- C5H8Cl8V2O5 (P2_1/c, no. 14): DFT-LDA (remark: doubtful: it includes the strain energy of another functional's geometry) ΔH_f -0.96 eV/atom
- AlNiIrNb (P4_2/mmc, no. 131): PET-OMat-S (machine-learned potential) ΔH_f -0.46 eV/atom
- Al2MoTi3 (P4/mmm, no. 123): HSE06 hybrid DFT (remark: doubtful: it includes the strain energy of another functional's geometry) ΔH_f -0.38 eV/atom
- Ag5Mn (Cmmm, no. 65): DFT-LDA (remark: doubtful: it includes the strain energy of another functional's geometry) ΔH_f 0.23 eV/atom
- Al6Co5Pt (Cmmm, no. 65): r2SCAN meta-GGA ΔH_f -0.65 eV/atom
- CsRb2Ag3As2 (R-3m): r2SCAN meta-GGA ΔH_f -0.46 eV/atom
- NiCu3Se2S2 (Cmm2, no. 35): BEEF-vdW (remark: doubtful: it includes the strain energy of another functional's geometry) ΔH_f -0.14 eV/atom
- GaCoNiRu (F-43m, no. 216): r2SCAN meta-GGA ΔH_f -0.06 eV/atom
- GaIn2BSb4 (I-42m, no. 121): DFT (PBEsol) ΔH_f 0.13 eV/atom
- ordered InSb2O4Br0.5Cl0.5 (I4/mmm, no. 139): HSE06 hybrid DFT (remark: doubtful: it includes the strain energy of another functional's geometry) ΔH_f -1.34 eV/atom
- AgZrGe2 (P4/nmm, no. 129): r2SCAN meta-GGA ΔH_f -0.39 eV/atom
- Ni6AlSe2 (I4mm): r2SCAN meta-GGA ΔH_f -0.35 eV/atom